Relaxed structures from a DFT study of atomic O adsorbed on Mo(110) precovered with 5.3 I per nm²

They can include metastable forms and reference structures, such as a clean host or a free molecule. Learned potentials proposed many of the starting structures, and made any amorphous part.

A slab (I6Mo64O), relaxed in rev-vdW-DF2 with the first 32 atoms held:
71
Lattice="10.9074 0 0 -3.6358 10.2836 0 0 0 22.5" pbc="T T F"
Mo 0 0 6
Mo 2.727 0 6
Mo 5.454 0 6
Mo 8.181 0 6
Mo -0.909 2.571 6
Mo 1.818 2.571 6
Mo 4.545 2.571 6
Mo 7.272 2.571 6
Mo -1.818 5.142 6
Mo 0.909 5.142 6
Mo 3.636 5.142 6
Mo 6.363 5.142 6
Mo -2.727 7.713 6
Mo 0 7.713 6
Mo 2.727 7.713 6
Mo 5.454 7.713 6
Mo 0.909 1.285 8.226
Mo 3.636 1.285 8.226
Mo 6.363 1.285 8.226
Mo 9.089 1.285 8.226
Mo 0 3.856 8.226
Mo 2.727 3.856 8.226
Mo 5.454 3.856 8.226
Mo 8.181 3.856 8.226
Mo -0.909 6.427 8.226
Mo 1.818 6.427 8.226
Mo 4.545 6.427 8.226
Mo 7.272 6.427 8.226
Mo -1.818 8.998 8.226
Mo 0.909 8.998 8.226
Mo 3.636 8.998 8.226
Mo 6.363 8.998 8.226
Mo 4.557 2.564 10.41
Mo 9.975 2.579 10.419
Mo -1.821 5.156 10.439
Mo -2.699 7.691 10.444
Mo 2.704 7.722 10.436
Mo 2.732 0.009 10.463
Mo 8.186 0.01 10.491
Mo 1.814 2.568 10.478
Mo 7.273 2.574 10.472
Mo 0.901 5.138 10.458
Mo 3.626 5.147 10.482
Mo 6.356 5.138 10.473
Mo -0.001 7.719 10.476
Mo 5.458 7.718 10.474
Mo -3.633 10.276 10.492
Mo 1.821 10.279 10.46
Mo 0.794 1.344 12.584
Mo 6.229 1.404 12.593
Mo 2.806 3.813 12.565
Mo 8.22 3.813 12.576
Mo -0.041 3.86 12.638
Mo -0.904 6.414 12.568
Mo 4.471 6.501 12.585
Mo 6.422 8.929 12.593
Mo 0.907 9.019 12.586
Mo 3.661 1.267 12.658
Mo 5.435 3.899 12.684
Mo 7.256 6.412 12.716
Mo 1.82 6.459 12.739
Mo -1.826 9.009 12.748
Mo 3.654 8.981 12.722
Mo 9.118 1.237 12.765
O 5.157 9.807 13.869
I 7.657 2.334 14.949
I 1.443 4.54 14.924
I 2.149 0.666 14.951
I 5.413 5.565 15.011
I -1.979 7.148 14.996
I 2.064 8.37 15.034

A slab (I6Mo64O), relaxed in rev-vdW-DF2 with the first 32 atoms held:
71
Lattice="10.9074 0 0 -3.6358 10.2836 0 0 0 22.5" pbc="T T F"
Mo 0 0 6
Mo 2.727 0 6
Mo 5.454 0 6
Mo 8.181 0 6
Mo -0.909 2.571 6
Mo 1.818 2.571 6
Mo 4.545 2.571 6
Mo 7.272 2.571 6
Mo -1.818 5.142 6
Mo 0.909 5.142 6
Mo 3.636 5.142 6
Mo 6.363 5.142 6
Mo -2.727 7.713 6
Mo 0 7.713 6
Mo 2.727 7.713 6
Mo 5.454 7.713 6
Mo 0.909 1.285 8.226
Mo 3.636 1.285 8.226
Mo 6.363 1.285 8.226
Mo 9.089 1.285 8.226
Mo 0 3.856 8.226
Mo 2.727 3.856 8.226
Mo 5.454 3.856 8.226
Mo 8.181 3.856 8.226
Mo -0.909 6.427 8.226
Mo 1.818 6.427 8.226
Mo 4.545 6.427 8.226
Mo 7.272 6.427 8.226
Mo -1.818 8.998 8.226
Mo 0.909 8.998 8.226
Mo 3.636 8.998 8.226
Mo 6.363 8.998 8.226
Mo 1.834 2.552 10.419
Mo 4.559 2.573 10.44
Mo 7.242 2.59 10.444
Mo -0.011 7.723 10.41
Mo 5.47 7.695 10.437
Mo 0.008 0.008 10.49
Mo 2.73 0.003 10.472
Mo 8.184 0.006 10.474
Mo 9.991 2.571 10.492
Mo -1.812 5.149 10.463
Mo 0.907 5.138 10.478
Mo 3.635 5.134 10.458
Mo 6.369 5.143 10.476
Mo 2.735 7.705 10.482
Mo 8.175 7.714 10.459
Mo 1.817 10.276 10.473
Mo 3.583 1.309 12.575
Mo 9.005 1.319 12.593
Mo 0.093 3.768 12.583
Mo 2.744 3.819 12.639
Mo 5.439 3.858 12.568
Mo 7.293 6.434 12.585
Mo 1.752 6.487 12.564
Mo -1.662 8.912 12.593
Mo 3.729 8.954 12.584
Mo 6.355 1.266 12.717
Mo 8.193 3.852 12.748
Mo -0.935 6.445 12.658
Mo 4.574 6.439 12.739
Mo 0.956 8.993 12.685
Mo 6.342 9.01 12.721
Mo 0.854 1.297 12.765
O 10.254 0.42 13.869
I 2.376 0.282 14.948
I 2.89 5.448 14.924
I 6.489 3.091 14.997
I -0.997 4.82 14.95
I 6.295 7.309 15.034
I 2.536 9.534 15.01

A slab (I6Mo64O), relaxed in rev-vdW-DF2 with the first 32 atoms held:
71
Lattice="10.9074 0 0 -3.6358 10.2836 0 0 0 22.5" pbc="T T F"
Mo 0 0 6
Mo 2.727 0 6
Mo 5.454 0 6
Mo 8.181 0 6
Mo -0.909 2.571 6
Mo 1.818 2.571 6
Mo 4.545 2.571 6
Mo 7.272 2.571 6
Mo -1.818 5.142 6
Mo 0.909 5.142 6
Mo 3.636 5.142 6
Mo 6.363 5.142 6
Mo -2.727 7.713 6
Mo 0 7.713 6
Mo 2.727 7.713 6
Mo 5.454 7.713 6
Mo 0.909 1.285 8.226
Mo 3.636 1.285 8.226
Mo 6.363 1.285 8.226
Mo 9.089 1.285 8.226
Mo 0 3.856 8.226
Mo 2.727 3.856 8.226
Mo 5.454 3.856 8.226
Mo 8.181 3.856 8.226
Mo -0.909 6.427 8.226
Mo 1.818 6.427 8.226
Mo 4.545 6.427 8.226
Mo 7.272 6.427 8.226
Mo -1.818 8.998 8.226
Mo 0.909 8.998 8.226
Mo 3.636 8.998 8.226
Mo 6.363 8.998 8.226
Mo 5.46 0.02 10.44
Mo 1.821 2.57 10.422
Mo 7.262 2.557 10.445
Mo 6.367 5.16 10.443
Mo -0.929 10.267 10.443
Mo 0.01 0.001 10.466
Mo 8.178 0.004 10.467
Mo -0.888 2.579 10.453
Mo 4.536 2.564 10.467
Mo 0.913 5.142 10.509
Mo 3.618 5.138 10.494
Mo 9.085 5.139 10.465
Mo -2.719 7.708 10.465
Mo -0.017 7.722 10.456
Mo 2.733 7.691 10.465
Mo 5.468 7.717 10.456
Mo 3.643 1.288 12.55
Mo 9.078 1.257 12.577
Mo 0.119 3.749 12.631
Mo 5.599 3.81 12.559
Mo 8.152 3.895 12.617
Mo 7.28 6.405 12.637
Mo 6.366 8.925 12.617
Mo 0.892 9.022 12.574
Mo 3.641 9.01 12.576
Mo 0.871 1.308 12.65
Mo 6.34 1.291 12.725
Mo -0.962 6.471 12.698
Mo 1.806 6.483 12.654
Mo 4.53 6.455 12.722
Mo -1.796 9 12.667
Mo 2.709 3.885 12.761
O 3.111 5.523 13.881
I 7.799 0.294 14.947
I 4.513 2.641 14.907
I -1.308 4.368 14.961
I 0.549 7.66 14.982
I 1.213 0.091 15.124
I 6.109 7.094 15.052

A slab (I6Mo64O), relaxed in rev-vdW-DF2 with the first 32 atoms held:
71
Lattice="10.9074 0 0 -3.6358 10.2836 0 0 0 22.5" pbc="T T F"
Mo 0 0 6
Mo 2.727 0 6
Mo 5.454 0 6
Mo 8.181 0 6
Mo -0.909 2.571 6
Mo 1.818 2.571 6
Mo 4.545 2.571 6
Mo 7.272 2.571 6
Mo -1.818 5.142 6
Mo 0.909 5.142 6
Mo 3.636 5.142 6
Mo 6.363 5.142 6
Mo -2.727 7.713 6
Mo 0 7.713 6
Mo 2.727 7.713 6
Mo 5.454 7.713 6
Mo 0.909 1.285 8.226
Mo 3.636 1.285 8.226
Mo 6.363 1.285 8.226
Mo 9.089 1.285 8.226
Mo 0 3.856 8.226
Mo 2.727 3.856 8.226
Mo 5.454 3.856 8.226
Mo 8.181 3.856 8.226
Mo -0.909 6.427 8.226
Mo 1.818 6.427 8.226
Mo 4.545 6.427 8.226
Mo 7.272 6.427 8.226
Mo -1.818 8.998 8.226
Mo 0.909 8.998 8.226
Mo 3.636 8.998 8.226
Mo 6.363 8.998 8.226
Mo 5.465 0.019 10.435
Mo 8.165 0.007 10.443
Mo 6.373 5.137 10.443
Mo 0.91 5.157 10.433
Mo 2.713 7.699 10.437
Mo -0.91 10.275 10.419
Mo 0.002 0.001 10.505
Mo 1.819 2.553 10.455
Mo 4.557 2.565 10.472
Mo 7.276 2.555 10.468
Mo 9.992 2.583 10.467
Mo 3.64 5.135 10.465
Mo 9.07 5.14 10.469
Mo -2.734 7.729 10.507
Mo -0.007 7.724 10.472
Mo 5.479 7.71 10.469
Mo 1.057 1.221 12.633
Mo 3.617 1.292 12.619
Mo 5.481 3.809 12.611
Mo -0.032 3.881 12.617
Mo 2.711 3.909 12.582
Mo -0.786 6.336 12.596
Mo 4.598 6.351 12.595
Mo 0.911 8.99 12.571
Mo 3.588 9.004 12.557
Mo 6.297 9.019 12.642
Mo 6.421 1.245 12.672
Mo 9.067 1.344 12.69
Mo 8.179 3.891 12.656
Mo 1.81 6.451 12.659
Mo 7.205 6.421 12.772
Mo -1.859 9.026 12.773
O 7.6 8.114 13.877
I -0.229 7.995 14.947
I 4.98 2.023 14.974
I -0.022 2.336 14.951
I 3.167 5.573 14.958
I 4.682 9.847 14.969
I 7.715 5.003 15.185
